formula, space group, functional, shear modulus [GPa], elastic modulus [GPa], experiment
ordered Zr0.5Ti0.5Zn, P4/mmm, DFT-r2SCAN, 57, 148, -
Cs1 Pr1 Te3 Zn1, Cmcm, r2SCAN+rVV10, 12, 30, -
Si3 V5, I4/mcm, DFT-r2SCAN, 130, 323, "shear modulus = 101 GPa, Young's modulus = 257 GPa (D8m)"
Al31 Bi16 Cu1 Sb16, C2, r2SCAN+rVV10, 20, 54, -
Ag2 Ca1 S2, P-3m1, DFT-r2SCAN, 29, 76, -
Se4 Si1 Zn2, I-4, DFT-r2SCAN, 28, 70, -
As1 Nb1 Zr1, Pnma, DFT-r2SCAN, 93, 235, -
Pd2Ge, I4/mmm, DFT-r2SCAN, 40, 109, -
O5 P1 V2, I41/amd, DFT-r2SCAN, 96, 244, -
Ni1 O3 Sr1, P6322, r2SCAN+U, 50, 129, -
Ca1 F6 Ge1, R-3, r2SCAN+rVV10, 20, 46, -
Mn3Cu, C2/m, DFT-r2SCAN, 56, 141, -
Sc3Au2Hg3, P-62m, DFT-r2SCAN, 24, 65, -
Bi8 Te9, R-3m, r2SCAN+rVV10, 19, 47, -
P1 Ru1 Tm1, P-62m, DFT-r2SCAN, 96, 241, -
Ge1 Sb3 Th4, P2/c, DFT-r2SCAN, 41, 106, -
Br4 Ge1 Mn1, C2/m, r2SCAN+U+rVV10, 11, 28, -
anticotunnite Li2O, -, DFT-r2SCAN, 51, 126, Li2O (Fm-3m): Young's modulus = 140 GPa (ceramic)
Cu2TeCl2, R3, r2SCAN+rVV10, 12, 31, -
Ge2 Mg1 Tb2, P4/mbm, DFT-PBEsol, 59, 142, -
Zr5Hg4, P63/mcm, DFT-r2SCAN, 46, 120, -
Ba1 O6 Sn1 Sr1 Zr1, P4/nmm, r2SCAN+rVV10, 102, 255, -
Cs2 F5 K1 O1 Zr1, I4mm, DFT-r2SCAN, 18, 46, -
Al5 Sb3 Te3, Cm, r2SCAN+rVV10, 25, 63, -